DFT results

| Crystal | Symmetry | Case | Method | Result | experiment |
|---|---|---|---|---|---|
| Au₂Cu₂Sn | P4/mbm, #127 | - | r²SCAN | lattice parameter a 6.989 Å; c-axis lattice parameter 3.361 Å; D_calc 12.94 g/cc; average distance from each atom to its closest neighbor 2.664 Å; shortest interatomic distance 2.649 Å | - |
| Cu₂ZnSiS₂Te₂ | C2, #5 | - | r²SCAN | lattice parameter a 12.40 Å; lattice constant b 5.604 Å; c-axis lattice parameter 5.578 Å | - |
| LaY₃Sc₄O₁₂ | Pm, #6 | substitutional Pb on the Sc site (site 2 of 2), on 1 of 8 sublattice sites | r²SCAN | lattice parameter a 5.525 Å; lattice constant b 8.058 Å; c-axis lattice parameter 5.788 Å; mean dopant-site bond length (CN = 6) 2.287 Å; ΔV_atom/V_atom 2.815 % | - |
| RuO2 | Pa-3 | Ag substituting for Ru, 1 in 8 | r²SCAN | lattice parameter a 4.882 Å; mean dopant-site bond length (CN = 6) 2.186 Å; ΔV_atom/V_atom 2.679 % | - |
| La₂IrPd | Fm3̄m, #225 | - | r²SCAN | lattice parameter a 7.236 Å; D_calc 10.11 g/cc; average distance from each atom to its closest neighbor 3.133 Å; shortest interatomic distance 3.133 Å | - |
| keatite (silica) | - | substitutional Se on the Si site (site 1 of 2), on 1 of 12 sublattice sites | r²SCAN | lattice parameter a 7.315 Å; mean dopant-site bond length (CN = 4) 1.827 Å | - |
| pyrite-type magnesium peroxide | - | substitutional Sc on the Mg site, on 1 of 16 sublattice sites | r²SCAN | lattice parameter a 4.857 Å; mean dopant-site bond length (CN = 6) 2.112 Å; ΔV_atom/V_atom 1.395 % | - |
| Zr₄C₂O | P1̄, #2 | substitutional B on the C site, on 1 of 10 sublattice sites | r²SCAN | lattice parameter a 3.289 Å; lattice constant b 5.696 Å; c-axis lattice parameter 6.355 Å; mean dopant-site bond length (CN = 6) 2.339 Å; ΔV_atom/V_atom 0.728 % | - |
| tsumoite (bismuth monotelluride) | - | - | r²SCAN+D3(BJ) | lattice parameter a 4.430 Å; c-axis lattice parameter 24.50 Å | a = 6.47 Å (298 K) |
| Ta₄GaTe₄S₄ | F4̄3m, #216 | - | r²SCAN | lattice parameter a 10.89 Å; D_calc 7.359 g/cc; average distance from each atom to its closest neighbor 2.472 Å; mean shortest distance from Te to any other atom 2.560 Å | - |
| GaAl₃P₂As₂ | R3m, #160 | - | r²SCAN | lattice parameter a 3.940 Å; c-axis lattice parameter 38.62 Å | - |
| Ni₂MnFe | P4/mmm, #123 | - | PBEsol | lattice parameter a 2.460 Å; c-axis lattice parameter 3.538 Å; D_calc 8.845 g/cc; average distance from each atom to its closest neighbor 2.460 Å; Fe–neighbour distance averaged over the 12 closest atoms 2.474 Å; Mn–neighbour distance averaged over the 12 closest atoms 2.474 Å | - |
| Cd6S5Se | P31m | - | r²SCAN | lattice parameter a 7.268 Å; c-axis lattice parameter 6.825 Å | - |
| TiW3 | Fm-3m | - | r²SCAN | lattice parameter a 6.320 Å; D_calc 15.77 g/cc; average distance from each atom to its closest neighbor 2.737 Å; shortest interatomic distance 2.737 Å | - |
| B2 RuAl | Pm-3m | Be substituting for Al, 3.7% Be | r²SCAN | lattice parameter a 2.976 Å; mean dopant-site bond length (CN = 8) 2.520 Å; ΔV_atom/V_atom -0.659 % | - |
| ZnIn2Se4 | P-42m | - | r²SCAN | lattice parameter a 5.801 Å; c-axis lattice parameter 5.703 Å | - |